Simulation summary

Cd2SSe [P3m1] was studied in DFT-PBE, where its calculated widest gap near the Fermi level equals 0.670 eV and its calculated gap between filled and empty levels equals 0.670 eV.

cubic cesium lead tin chloride Cs$_2$PbSnCl$_6$ [Fm$\bar{3}$m] was studied in PBE0@PBE, where its calculated band gap equals 2.6 eV.

Neutral Ru$_{Ir}$ in tetragonal intermetallic TiRuIrAl [P4mm] (32 atoms per supercell, pure elements as reference) was studied in PET-OMat-S+D3(BJ) (machine-learned potential), where its formation energy equals 0.3 eV.

Within DFT-PBE, neutral Al$_{Cu}$ in orthorhombic intermetallic NiCuAl [Imm2] (simulation box of 27 atoms) is found to have a mean outward shift of the defect site's first shell of neighbours of 0.011 Å and a largest shift of a host atom of 0.172 Å.

Within DFT-PBEsol, In$_{Ge}$ (site 1 of 3) in triclinic palladium platinum germanide PdPtGe [P1] (1 out of 9) is found to have a density of states within about 0.4 eV of the Fermi level of 0.263 states/eV per atom.

The (11-20) surface of ferroelectric LiTaO3 [R3c] (7.7 Å film) was studied in DFT (LDA), where its electron affinity equals 4.3 eV.

Within SCAN, neutral V$_{Sr}$ in orthorhombic strontium orthotitanate [Fmmm] (biaxially strained by -2% in the (110) plane (ordered-cell indices), supercell of 35 atoms) is found to have a net spin moment of the cell of 2 μB and a largest spin moment on one atom of 0.199 μB.

Within r2SCAN+rVV10, the (010) face of orthorhombic intermetallic TaW [Cmme] (slab thickness = 11.5 Å) is found to have a density of states within about 0.2 eV of the Fermi level of 0.781 states/eV per atom.